GaOsSr2O6 in Fm-3m, cubic by LDA (remark: not the ground state) => maximum site-projected spin moment 0.986 μ_B
ordered Cs0.5Rb0.5FeF4 in P4/nmm, tetragonal by PBE+U => maximum site-projected spin moment 4.400 μ_B
Ni3Ta2P4 in Cmce, orthorhombic by PBE => maximum site-projected spin moment 0.000 μ_B
CrInBa2O5 in Ima2, orthorhombic by r2SCAN => maximum site-projected spin moment 2.660 μ_B
CoNaCs2F6 in R-3m, rhombohedral, under biaxial strain of -0.5% in the (0001) plane by r2SCAN+rVV10 => maximum site-projected spin moment 3.115 μ_B, elastic strain energy 0.209 meV atom⁻¹, average in-plane normal stress (+ tensile, − compressive) -0.410 GPa
RbLaMn4As4 in C2/m by PBE => maximum site-projected spin moment 3.447 μ_B
ordered Sr0.5Ca0.5RuO3 in Amm2, orthorhombic, +1.6% [001] uniaxial strain by AM05 (remark: doubtful) => maximum site-projected spin moment 0.001 μ_B
MnFeLa2O6 in Fm-3m, cubic by HSE06 => maximum site-projected spin moment 3.623 μ_B